{"formula": "W2TaS4Se2", "sg": "Cm", "case": "sheet, 1 layer", "xc": "LDA", "remark": "doubtful: it includes the strain energy of another functional's geometry", "formation enthalpy [eV/atom]": -0.91}
{"formula": "PbAt2", "sg": "P6_3mc", "xc": "PBEsol", "remark": "doubtful: it includes the strain energy of another functional's geometry", "formation enthalpy [eV/atom]": -0.67}